(2,4-dimethylpentadienyl)(ethylcyclopentadienyl)ruthenium adsorbed on bare RuO2(110) (undissociated, 0.85 molecules/nm²) was studied in rev-vdW-DF2 (remark: partly dissociated, with a bond stretched by over 18%), where its shortest Ru-O bond length between adsorbate and surface equals 2.11 Å.